Within PET-OMAD-S (machine-learned potential), Ti2VCN2 (space group Imm2) is found to have a formation energy of -1.4 eV/atom.